Calculated properties

Ti3Mn (Cmcm) by DFT-r2SCAN => per-atom electron population of the occupied Ti(3d) states 2.9, EF-referenced center of mass of the occupied Ti 3d partial DOS -1.38 eV, per-atom electron population of the occupied Mn(3d) states 5.7, EF-referenced center of mass of the occupied Mn 3d partial DOS -2.62 eV
IrGe₄ (Ccce) by DFT-r2SCAN => per-atom electron population of the occupied Ir(5d) states 8.0, EF-referenced center of mass of the occupied Ir 5d partial DOS -3.27 eV, per-atom electron population of the occupied Ge(4s) states 1.5, EF-referenced center of mass of the occupied Ge 4s partial DOS -8.17 eV, per-atom electron population of the occupied Ge(4p) states 2.5, EF-referenced center of mass of the occupied Ge 4p partial DOS -3.82 eV